With r2SCAN+SOC, we obtain for Ta$_3$Zr$_2$Fe$_2$ [C2/m] an electronic density of states near the Fermi level (within about 0.2 eV) of 0.822 states/eV per atom. With vdW-DF2, we obtain for Sc$_4$PtNi$_2$Ga [R$\bar{3}$m] an electronic density of states near the Fermi level (within about 0.2 eV) of 0.704 states/eV per atom. Calculations on CaIrGa6 [P4/mmm] with r2SCAN+rVV10 yield an electronic density of states near the Fermi level (within about 0.2 eV) of 0.320 states/eV per atom. Calculations on Ti3Nb2Ru3 [Cmmm] (+4.5% shear strain between [010] and [100]) with v2-sregTM yield an electronic density of states near the Fermi level (within about 0.2 eV) of 0.734 states/eV per atom. With OFR2, we obtain for NiAs-type IrSn [P6$_3$/mmc] an electronic density of states near the Fermi level (within about 0.2 eV) of 0.381 states/eV per atom and an avg. Fermi velocity v$_F$ of 7.968 10⁵ m/s. Calculations on CeCoSi [P4/nmm] with r2SCAN meta-GGA yield an electronic density of states near the Fermi level (within about 0.2 eV) of 1.011 states/eV per atom, a spin polarization ratio near the Fermi energy of 80.27 % and a largest on-site spin moment of 0.676 μ_B. Calculations on TaFeGa$_5$ [P4/mmm] (under biaxial strain of -2.25% in the (001) plane, other dimensions fixed) with DFT-LDA (remark: doubtful: the k-mesh, or the interpolation on it, may be too coarse) yield an electronic density of states near the Fermi level (within about 0.2 eV) of 0.448 states/eV per atom. With DFT-LDA, we obtain for FePb [P6/mmm] an electronic density of states near the Fermi level (within about 0.2 eV) of 0.887 states/eV per atom, a spin polarization ratio near the Fermi energy of -23.86 % and a largest on-site spin moment of 2.093 μ_B. With r2SCAN meta-GGA, we obtain for Sc$_3$Au$_2$Al$_2$Zn$_2$ [Cm] an electronic density of states near the Fermi level (within about 0.2 eV) of 0.481 states/eV per atom, a G$_{VRH}$ of 54.75 GPa, a modulus of elasticity (Hill average) of 138.5 GPa, a Poisson's ratio (Voigt–Reuss–Hill average) of 0.265, an aggregate compressional wave velocity V$_P$ of 4.831 km/s and a S-wave velocity of the polycrystalline material of 2.733 km/s. Calculations on CoNiAs [P4/nmm] with DFT-LDA yield an electronic density of states near the Fermi level (within about 0.2 eV) of 0.324 states/eV per atom. With r2SCAN meta-GGA, we obtain for VPdAu [Pmmm] (-2% strain applied along the [001] axis) an electronic density of states near the Fermi level (within about 0.2 eV) of 0.693 states/eV per atom, an E(ε) − E(0) of 4.179 meV/atom and a stress along the uniaxial loading direction (positive for tension) of -4.498 GPa. Calculations on Fe$_3$Al$_2$Ge [P$\bar{3}$m1] (with the lattice vectors of Fe$_3$Al$_2$Si) with PBEsol+SOC yield an electronic density of states near the Fermi level (within about 0.2 eV) of 0.902 states/eV per atom, a largest on-site spin moment of 0.364 μ_B and a maximum absolute site-resolved orbital moment m$_{orb}$ of 0.019 μ_B. With OFR2, we obtain for V4AlB5 [Amm2] (at 3 GPa) an electronic density of states near the Fermi level (within about 0.2 eV) of 0.462 states/eV per atom. Calculations on Cr$_2$FeGaN [P4/mmm] (-1.2% (001) biaxial strain) with PBEsol+SOC yield an electronic density of states near the Fermi level (within about 0.2 eV) of 0.797 states/eV per atom, a largest on-site spin moment of 1.209 μ_B and a maximum absolute site-resolved orbital moment m$_{orb}$ of 0.061 μ_B. Calculations on Ba$_4$PtAu [C2/m] with r2SCAN meta-GGA yield an electronic density of states near the Fermi level (within about 0.2 eV) of 0.701 states/eV per atom, a G$_{VRH}$ of 6.23 GPa, a modulus of elasticity (Hill average) of 16.22 GPa, a Poisson's ratio (Voigt–Reuss–Hill average) of 0.302, an aggregate compressional wave velocity V$_P$ of 2.016 km/s and a S-wave velocity of the polycrystalline material of 1.074 km/s. Calculations on Au$_4$In [Imma] (with the lattice vectors of Pt$_4$In) with DFT-LDA (remark: doubtful) yield an electronic density of states near the Fermi level (within about 0.2 eV) of 0.302 states/eV per atom. Calculations on Zr2MnZn [P4/mmm] (at 7.5 GPa) with N12-SX yield an electronic density of states near the Fermi level (within about 0.2 eV) of 0.531 states/eV per atom and an avg. Fermi velocity v$_F$ of 5.113 10⁵ m/s. With DFT (PBEsol), we obtain for VGaO$_2$ [R$\bar{3}$m] an electronic density of states near the Fermi level (within about 0.2 eV) of 0.626 states/eV per atom and an avg. Fermi velocity v$_F$ of 3.109 10⁵ m/s. Calculations on HfInS2 [R-3m] with r2SCAN meta-GGA yield an electronic density of states near the Fermi level (within about 0.2 eV) of 0.389 states/eV per atom and an avg. Fermi velocity v$_F$ of 6.279 10⁵ m/s. Calculations on Al5N2PAs2 [Imm2] with SCAN+rVV10 yield an electronic density of states near the Fermi level (within about 0.2 eV) of 0.022 states/eV per atom. With r2SCAN meta-GGA, we obtain for NiCu3Ru5 [Imm2] (+1% biaxial strain in the (001) plane) an electronic density of states near the Fermi level (within about 0.2 eV) of 0.947 states/eV per atom, an E(ε) − E(0) of 3.167 meV/atom and an average of the two in-plane principal stresses (tension taken as positive) of 4.072 GPa. Calculations on K$_3$RhO$_4$ [I4/mmm] with r2SCAN meta-GGA yield an electronic density of states near the Fermi level (within about 0.2 eV) of 0.277 states/eV per atom, a spin polarization ratio near the Fermi energy of 97.81 % and a largest on-site spin moment of 0.927 μ_B. With DFT (PBEsol), we obtain for CaCu2Si2 [I4/mmm] (at 16 GPa) an electronic density of states near the Fermi level (within about 0.2 eV) of 0.284 states/eV per atom. Calculations on TiRuAs [P-62m] (on the lattice of TiFeAs) with DFT (PBEsol) yield an electronic density of states near the Fermi level (within about 0.2 eV) of 0.690 states/eV per atom.